An O atom (bonded to 2 In and 2 Ga; 3.05 Å from the defect) at an O vacancy (charge 0; the missing O was bonded to 3 In; nearest metals In at 1.7 Å, In at 1.9 Å, In at 2.0 Å, Zn at 3.1 Å and Zn at 3.4 Å) in low-density amorphous InGaZnO$_4$ (4.75 g/cm³) was studied in r²SCAN (remark: not checked against measurements; a learned potential made the glass; with the core hole its sign may differ), where its ΔE$_B$(O 1s, initial state) with respect to the pristine-film O average equals -0.20 eV and its initial-state chemical shift of the O 1s XPS binding energy from the same atom's defect-free value equals 0.17 eV.